First-principles data

With r2SCAN meta-GGA, we obtain for antimony telluride iodide (SbTeI) [C2/m, no. 12] a theoretical Kane energy parameter of the lowest vertical band-to-band transition of 1.23 eV.

With r2SCAN meta-GGA, we obtain for Sc2S3 [Fddd] (gap: G0W0, wavelength: 589, thickness: 500) a theoretical Kane energy parameter of the lowest vertical band-to-band transition of 0.00 eV.

Calculations on K2 O3 Sn2 [I213, no. 199] (gap: HSE06, wavelength: 589, thickness: 500) with r2SCAN+rVV10 yield a theoretical Kane energy parameter of the lowest vertical band-to-band transition of 3.78 eV.

With r2SCAN+rVV10, we obtain for Sn3 Sr1 Te4 [R-3m, no. 166] a theoretical Kane energy parameter of the lowest vertical band-to-band transition of 0.46 eV.

Calculations on ordered MgTe0.5Se0.5 [P-4m2, no. 115] with r2SCAN+rVV10 yield a theoretical Kane energy parameter of the lowest vertical band-to-band transition of 2.11 eV.

With r2SCAN meta-GGA, we obtain for orthorhombic lanthanum scandium oxide [Pnma, no. 62] a theoretical Kane energy parameter of the lowest vertical band-to-band transition of 0.40 eV.

With r2SCAN meta-GGA, we obtain for Ba2 O5 Sc2 [Pbam, no. 55] a theoretical Kane energy parameter of the lowest vertical band-to-band transition of 0.01 eV.

With r2SCAN meta-GGA, we obtain for Np1 O12 Sc6 [R-3, no. 148] a theoretical Kane energy parameter of the lowest vertical band-to-band transition of 0.00 eV.

Calculations on LiInTe2 [I-42d] with r2SCAN meta-GGA yield a theoretical Kane energy parameter of the lowest vertical band-to-band transition of 2.88 eV.

With r2SCAN meta-GGA, we obtain for Dy2 O5 Si1 [C2/c, no. 15] (gap: HSE06, wavelength: 589, thickness: 500) (remark: 4f levels left out) a theoretical Kane energy parameter of the lowest vertical band-to-band transition of 0.70 eV.

Calculations on orthorhombic magnesium silicon nitride [Pna21, no. 33] with r2SCAN meta-GGA yield a theoretical Kane energy parameter of the lowest vertical band-to-band transition of 0.00 eV.

Calculations on Ag2 Hg1 O2 [P43212, no. 96] (gap: HSE06, wavelength: 1550, thickness: 500) with r2SCAN meta-GGA yield a theoretical Kane energy parameter of the lowest vertical band-to-band transition of 0.00 eV.

With r2SCAN meta-GGA, we obtain for Ag1 Ba2 O4 Sc1 [P4/mmm, no. 123] (gap: HSE06, wavelength: 589, thickness: 500) a theoretical Kane energy parameter of the lowest vertical band-to-band transition of 0.12 eV.

With r2SCAN+rVV10, we obtain for Na2 Np1 Se3 [C2/m, no. 12] (gap: HSE06, wavelength: 248, thickness: 500) a theoretical Kane energy parameter of the lowest vertical band-to-band transition of 0.00 eV.

Calculations on Ca1 Sn4 Te5 [R-3m, no. 166] with r2SCAN+rVV10 yield a theoretical Kane energy parameter of the lowest vertical band-to-band transition of 0.52 eV.

Calculations on chalcopyrite copper aluminium disulphide (gap: HSE06, wavelength: 589, thickness: 500) with r2SCAN meta-GGA yield a theoretical Kane energy parameter of the lowest vertical band-to-band transition of 0.00 eV.

Calculations on Ba2 H6 Mg1 [P-3m1, no. 164] with r2SCAN meta-GGA yield a theoretical Kane energy parameter of the lowest vertical band-to-band transition of 0.00 eV.

Calculations on Cs1 Fe1 O4 Si1 [Pna21, no. 33] (gap: HSE06, wavelength: 589, thickness: 500) with r2SCAN meta-GGA yield a theoretical Kane energy parameter of the lowest vertical band-to-band transition of 0.02 eV.

Calculations on monoclinic zirconium(IV) oxide (gap: HSE06, wavelength: 589, thickness: 500) with r2SCAN meta-GGA yield a theoretical Kane energy parameter of the lowest vertical band-to-band transition of 0.52 eV.

With r2SCAN+rVV10, we obtain for In1 S4 Sb1 [P2/m, no. 10] a theoretical Kane energy parameter of the lowest vertical band-to-band transition of 0.00 eV.

Calculations on bismuth tungsten oxide (Bi2WO6) [Aea2, no. 41] with r2SCAN meta-GGA yield a theoretical Kane energy parameter of the lowest vertical band-to-band transition of 0.01 eV.

Calculations on Ag2WO4 [Pnnm] (gap: HSE06, wavelength: 589, thickness: 500) with r2SCAN meta-GGA yield a theoretical Kane energy parameter of the lowest vertical band-to-band transition of 0.00 eV.

Calculations on Sb1 Si1 Te3 [R-3, no. 148] with r2SCAN meta-GGA yield a theoretical Kane energy parameter of the lowest vertical band-to-band transition of 0.76 eV.

With r2SCAN meta-GGA, we obtain for Bi4 O11 Ta2 [P-1, no. 2] (gap: HSE06, wavelength: 589, thickness: 500) a theoretical Kane energy parameter of the lowest vertical band-to-band transition of 0.00 eV.